ωB97M-V/SMD//B3LYP-D4 gives the aqueous oxidation of the Si-Ge bond of Si(OH)3-GeH3 (a cluster model of SiGe) by H2O2 with HF (3 further explicit waters, etchant at 1 mol/L, its parts already together, multistep oxidation) (remark: this method missed its lab check; ωB97M-V's barriers for Ge and SiGe are far above those from measured etch rates) a ΔG‡ at 25 °C (maximum rise in G from the reactants or any prior minimum) of 101.5 kJ mol⁻¹ and a log10 k (Eyring, per bond, k in s⁻¹, 25 °C, 1 M preassociated etchant) of -5.0. ωB97M-V/SMD//B3LYP-D4 gives the aqueous oxidation of the Ge-Si bond of GeH(SiH3)2-SiH3 (a cluster model of SiGe) by H2O2 with F⁻ (3 further explicit waters, etchant at 1 mol/L, its parts already together, multistep oxidation) (remark: this method missed its lab check; ωB97M-V's barriers for Ge and SiGe are far above those from measured etch rates) a ΔG‡ at 25 °C (maximum rise in G from the reactants or any prior minimum) of 91.9 kJ mol⁻¹ and a log10 k (Eyring, per bond, k in s⁻¹, 25 °C, 1 M preassociated etchant) of -3.3. ωB97M-V/SMD//B3LYP-D4 predicts that silicon oxidation by aqueous H2O2 in the cluster approximation (Si-Si bond of SiH(SiH3)2-SiH3) (1 M etchant plus 4 more explicit water molecules, one-step oxidation channel, not the lowest channel identified) (remark: this method missed its lab check) has a ΔG‡ at 25 °C (maximum rise in G from the reactants or any prior minimum) of 136.1 kJ mol⁻¹. ωB97M-V/C-PCM//B3LYP-D4 predicts that the aqueous cleavage of the Si-N bond of Si(OH)2F-NHSiH3 (a cluster model of silicon nitride) by HF with H3PO4 (3 further explicit waters, etchant at 1 mol/L, its parts already together, associative path) (remark: this method missed its lab check; ωB97M-V's Si-N barriers are far below those from measured etch rates) has a ΔG‡ at 25 °C (maximum rise in G from the reactants or any prior minimum) of 57.6 kJ mol⁻¹ and a log10 k (Eyring, per bond, k in s⁻¹, 25 °C, 1 M preassociated etchant) of 2.7. PBE0-D3(BJ)/SMD//B3LYP-D4 gives the breaking of the Ti-O bond in a cluster model of TiO2, Ti(OH)3-OTi(OH)3, on reaction with OH⁻ in the aqueous phase (hydrolytic pathway, 1 M etchant, 4 added explicit waters) (remark: this method missed its lab check; the metal has fewer neighbors than in many solids, so may react far more easily than its film; the metal may hold too few waters; ωB97M-V's barriers on metals are below measured ones; forms with a further bridge, which can be much lower, were left out) a ΔG‡ at 25 °C (maximum rise in G from the reactants or any prior minimum) of 44.1 kJ mol⁻¹ and a common logarithm of the transition-state theory (TST) rate per bond per second in 1 molar etchant at 25 °C of 5.1. ωB97M-V/SMD//B3LYP-D4 gives rupture of the Si–O linkage of Si(OH)3–OSi(CH3)3 by aqueous H3PO4, as a cluster model of a silylated oxide or low-k film (3 additional explicit water molecules, 1 M etchant, associative pathway, not the lowest path found) (remark: this method missed its lab check) a ΔG‡ at 25 °C (maximum rise in G from the reactants or any prior minimum) of 80.9 kJ mol⁻¹. ωB97M-V/C-PCM//B3LYP-D4 predicts that the oxidation of the Ge-Ge bond in the Ge(GeH3)2(OH)-GeH3 cluster (a model for germanium) by CH3C(O)OOH in the presence of HF in aqueous medium (1 mol dm⁻³ preassociated etchant, 3 further water molecules treated explicitly, oxidation in more than one elementary step) (remark: this method missed its lab check; probably too high, as this functional overestimates saddles with a long O-O bond; ωB97M-V's barriers for Ge and SiGe are far above those from measured etch rates) has a ΔG‡ at 25 °C (maximum rise in G from the reactants or any prior minimum) of 117.1 kJ mol⁻¹ and a log10 k (Eyring, per bond, k in s⁻¹, 25 °C, 1 M preassociated etchant) of -7.7. ωB97M-V/C-PCM//B3LYP-D4 gives the breaking of the silicon-silicon bond in SiF3-SiH(SiH3)2 (a molecular model of silicon) by the HF2⁻ ion in water (3 extra explicit H2O, [etchant] = 1 M, associative pathway) (remark: this method missed its lab check) a ΔG‡ at 25 °C (maximum rise in G from the reactants or any prior minimum) of 52.5 kJ mol⁻¹ and a common logarithm of the transition-state theory (TST) rate per bond per second in 1 molar etchant at 25 °C of 3.6. r2SCAN-D4/SMD//B3LYP-D4 gives the aqueous cleavage of the Si-Br bond of Si(SiH3)3-Br (a cluster model of silicon after a halogen's etch) by water (2 further explicit waters, in pure water, associative path) (remark: this method missed its lab check; rough, as its top isn't a saddle) a ΔG‡ at 25 °C (maximum rise in G from the reactants or any prior minimum) of 26.8 kJ mol⁻¹ and a log10 of the reaction rate per bond in 1/s from the Eyring equation for pure water at 25 °C of 8.1. r2SCAN-D4/SMD//B3LYP-D4 gives aqueous-phase scission of the aluminum–arsenic bond in AlCl2(H2O)-AsH2 (a molecular model for AlAs) by H3PO4 (pathway other than the lowest located, new ligand first coordinates at the metal center, 3 additional waters treated explicitly, 1 molar etchant) (remark: this method missed its lab check; the metal has fewer neighbors than in many solids, so may react far more easily than its film; the metal may hold too few waters; ωB97M-V's barriers on metals are below measured ones) a ΔG‡ at 25 °C (maximum rise in G from the reactants or any prior minimum) of 55.7 kJ mol⁻¹. ωB97M-V/SMD//B3LYP-D4 predicts that the aqueous cleavage of the Si-O bond of SiF3-OSi(OH)3 (a cluster model of SiO2) by HF (1 further explicit water, etchant at 1 mol/L, associative path) (remark: this method missed its lab check; rough, as its top isn't a saddle) has a ΔG‡ at 25 °C (maximum rise in G from the reactants or any prior minimum) of 36.9 kJ mol⁻¹, a common logarithm of the transition-state theory (TST) rate per bond per second in 1 molar etchant at 25 °C of 6.3 and a log10 k_Eyring (second order, per bond, k in L mol⁻¹ s⁻¹, dilute limit, 25 °C) of 6.3. ωB97M-V/C-PCM//B3LYP-D4 gives the aqueous reaction Si(NHSiH3)2(NH2)-NH2 + H2F3⁻ (Si–N scission, SiN_x cluster model) (associative pathway, second alternative to the lowest one located, 3 additional explicit waters, etchant concentration 1 mol/L) (remark: this method missed its lab check; ωB97M-V's Si-N barriers are far below those from measured etch rates) a ΔG‡ at 25 °C (maximum rise in G from the reactants or any prior minimum) of 37.3 kJ mol⁻¹. LC-ωPBE-D3(BJ)/SMD//B3LYP-D4 predicts that the aqueous cleavage of the Cd-S bond of Cd(OH)(H2O)2-SH (a cluster model of CdS) by OH⁻ (3 further explicit waters, etchant at 1 mol/L, hydrolysis) (remark: this method missed its lab check; the metal has fewer neighbors than in many solids, so may react far more easily than its film; the metal may hold too few waters; ωB97M-V's barriers on metals are below measured ones) has a ΔG‡ at 25 °C (maximum rise in G from the reactants or any prior minimum) of 59.7 kJ mol⁻¹ and a common logarithm of the transition-state theory (TST) rate per bond per second in 1 molar etchant at 25 °C of 2.3. PBE0-D3(BJ)/SMD//B3LYP-D4 gives the Si–Si cleavage step in silicon wet etching by aqueous HF with H3O⁺ (cluster model Si(SiH3)2F-SiH3) (associative reaction path, 1 M etchant as a preformed complex, 3 added explicit waters) (remark: this method missed its lab check) a ΔG‡ at 25 °C (maximum rise in G from the reactants or any prior minimum) of 137.1 kJ mol⁻¹ and a log10 k (Eyring, per bond, k in s⁻¹, 25 °C, 1 M preassociated etchant) of -11.2. ωB97M-V/SMD//B3LYP-D4 gives the combined attack of HF and H3O⁺ on a SiH(GeH3)2-OH cluster representing SiGe with Si–O bond rupture in aqueous medium (associative reaction path, 1 M etchant as a preformed complex, 3 added explicit waters) (remark: this method missed its lab check) a ΔG‡ at 25 °C (maximum rise in G from the reactants or any prior minimum) of 43.8 kJ mol⁻¹ and a log10 k (Eyring, per bond, k in s⁻¹, 25 °C, 1 M preassociated etchant) of 5.1. PBE0-D3(BJ)/SMD//B3LYP-D4 gives Si-C bond rupture in the SiF3-CH2NH2 model cluster by acid hydrolysis with H3O⁺(aq), representing a pristine or plasma-processed low-k film (3 extra explicit H2O, [etchant] = 1 M, associative pathway) (remark: this method missed its lab check) a ΔG‡ at 25 °C (maximum rise in G from the reactants or any prior on- or off-path minimum) of 124.9 kJ mol⁻¹ and a common logarithm of the transition-state theory (TST) rate per bond per second in 1 molar etchant at 25 °C of -9.1.